DFT results

Task: estimate the r²SCAN+D3(BJ) result for In2Se2S in Cm.
Answer: density 5.331 g/cm³, mean distance to the nearest neighbour 2.567 Å, lattice constant a 19.61 Å, lattice constant b 4.051 Å, lattice constant c 6.582 Å and β of the conventional cell 91.26 °

Task: estimate the GFN1-xTB (tight binding) result for B₄P₃N in Imm2, no. 44.
Answer: electron effective mass 0.44 m_e

Task: estimate the DFT-HSE06 result for Hf2SiGe in Pmn21.
Answer: volume 17.6 Å³/atom

Task: estimate the DFT-r2SCAN result for Co4As3PSeS3 in R3.
Answer: hole mass (harmonic mean over directions) 0.469 m_e, highest zone-centre vibration of the computed cell 405.2 cm⁻¹ and energy of mixing from Co4P4SeS3 and Co4As4SeS3 in the R3 structure -2.342 meV/atom